{"formula": "Ag2ZnGeTe4", "sg": "No. 82", "case": "(123) surface", "xc": "r2SCAN+rVV10", "remark": "may be polar", "surface energy γ [J m⁻²]": 0.49}
{"formula": "barium metaantimonate (BaSb2O6)", "sg": "No. 162", "xc": "HSE06", "computed band gap [eV]": 4.93}